Simulation summary

Q: What does r2SCAN with HSE06 band edges give for CaSi2/CdS(0001) (remark: this method failed its lab check)?
A: The barrier height ΦBn is -0.60 eV and the barrier height ΦBp is 2.77 eV.

Task: estimate the r2SCAN+rVV10 with HSE06 band edges result for Ni(001) on LiGaO2(010) (β-NaFeO2 structure).
Answer: barrier height ΦBn 1.61 eV

Q: What does r2SCAN+rVV10 with HSE06 band edges give for single-layer h-BN supported on W(110)?
A: The barrier height ΦBn is 2.213 eV and the barrier height ΦBp is 3.408 eV.

Q: What does r2SCAN with HSE06 band edges give for MgY/diamond(111) (remark: this method failed its lab check)?
A: The barrier height ΦBn is 4.48 eV and the barrier height ΦBp is 0.82 eV.

Task: estimate the r2SCAN with HSE06 band edges result for GdB2/6H-SiC(0001) (remark: this method failed its lab check; 4f levels left out).
Answer: barrier height ΦBn 1.12 eV and barrier height ΦBp 1.79 eV

Q: What does r2SCAN with HSE06 band edges give for Nb3Ga on 6H-SiC(000-1) (remark: this method failed its lab check)?
A: The barrier height ΦBn is 1.30 eV and the barrier height ΦBp is 1.61 eV.

Q: What does r2SCAN with hybrid band edges give for amorphous HfO2 on InP (remark: a learned potential made the glass; this method failed its lab check)?
A: The conduction-band offset ΔEc (HfO2 relative to InP) is 2.655 eV and the valence-band offset ΔEv (barrier for holes) is 2.249 eV.

Task: estimate the r2SCAN with HSE06 band edges result for V2B3/diamond(110) (remark: this method failed its lab check).
Answer: barrier height ΦBn 4.28 eV and barrier height ΦBp 1.02 eV

Task: estimate the r2SCAN+rVV10 with HSE06 band edges result for the In(101)/HfSiO4(101) (zircon structure) interface.
Answer: barrier height ΦBn 2.91 eV

Q: What does r2SCAN+rVV10 with HSE06 band edges give for the hexagonal C(0001)/rhombohedral CrCl3(0001) contact (remark: this method failed a lab check: a barrier's change between two metals on one substrate)?
A: The barrier height ΦBn is 0.64 eV and the barrier height ΦBp is 3.28 eV.

Task: estimate the r2SCAN+rVV10 with HSE06 band edges result for P-3m1 PtSe2(0001) on Cmcm InPO4(010) (remark: this method failed a lab check: a barrier's change between two metals on one substrate).
Answer: barrier height ΦBn 0.53 eV and barrier height ΦBp 4.00 eV

Task: estimate the r2SCAN+rVV10 with HSE06 band edges result for the tetragonal FePt(001)/cubic BaO(100) contact (remark: this method failed a lab check: a barrier's change between two metals on one substrate).
Answer: barrier height ΦBn 0.16 eV and barrier height ΦBp 3.07 eV

Q: What does r2SCAN with HSE06 band edges give for PtSb/AlN(000-1) (remark: this method failed its lab check)?
A: The barrier height ΦBn is 3.69 eV and the barrier height ΦBp is 1.92 eV.

Task: estimate the r2SCAN with HSE06 band edges result for Hf/ZnO(0001) (remark: this method failed its lab check).
Answer: barrier height ΦBn -0.22 eV and barrier height ΦBp 2.71 eV

Task: estimate the r2SCAN+rVV10 with HSE06 band edges result for single-layer WSSe (Se side down) supported on Ti(10-11) (remark: this method failed a lab check: a barrier's change between two contacts, against spectra).
Answer: barrier height ΦBn 0.849 eV and barrier height ΦBp 1.081 eV

Q: What does r2SCAN+rVV10 with HSE06 band edges give for P-3m1 Sc2C(01-11) on I-42d AgInTe2(001) (remark: this method failed a lab check: a barrier's change between two metals on one substrate)?
A: The barrier height ΦBn is -0.04 eV and the barrier height ΦBp is 0.84 eV.

Task: estimate the r2SCAN+rVV10 with HSE06 band edges result for the trigonal Ag2F(01-11)/cubic BN(110) contact (remark: this method failed a lab check: a barrier's change between two metals on one substrate).
Answer: barrier height ΦBn 2.68 eV and barrier height ΦBp 3.11 eV

Task: estimate the r2SCAN+rVV10 with HSE06 band edges result for P-6m2 MoC(10-10) on I-4 ZnIn2Te4(100) (remark: this method failed a lab check: a barrier's change between two metals on one substrate).
Answer: barrier height ΦBn 0.63 eV and barrier height ΦBp 0.82 eV

Q: What does r2SCAN with HSE06 band edges give for NiAs2/Ge(001) (remark: this method failed its lab check)?
A: The barrier height ΦBn is 0.59 eV and the barrier height ΦBp is 0.06 eV.

Q: What does hybrid DFT (HSE06) give for Se_Ge substitutional impurity at the TiGe2(010)∥Ge(001) interface (2D concentration of 1.24×10¹⁴ atoms per cm²) (remark: an idealized interface; the same calculation in r2SCAN failed its lab check)?
A: The electron Schottky barrier height is 0.61 eV and the barrier height for hole injection from the contact is 0.14 eV.

Q: What does r2SCAN+rVV10 with HSE06 band edges give for the cubic Ac(111)/orthorhombic YF3(101) contact (remark: this method failed a lab check: a barrier's change between two metals on one substrate)?
A: The barrier height ΦBn is 2.15 eV and the barrier height ΦBp is 8.16 eV.

Q: What does r2SCAN with HSE06 band edges give for Nb3Pt on 3C-SiC(110) (remark: this method failed its lab check)?
A: The barrier height ΦBn is 0.59 eV and the barrier height ΦBp is 1.63 eV.

Q: What does r2SCAN+rVV10 with HSE06 band edges give for the cubic ThRh3(100)/cubic GaP(110) contact (remark: this method failed a lab check: a barrier's change between two metals on one substrate)?
A: The barrier height ΦBn is 1.56 eV and the barrier height ΦBp is 0.66 eV.

Task: estimate the r2SCAN+rVV10 with HSE06 band edges result for the hexagonal NiAs(10-10)/cubic Ge(111) contact (remark: this method failed a lab check: a barrier's change between two metals on one substrate).
Answer: barrier height ΦBn 0.64 eV and barrier height ΦBp 0.03 eV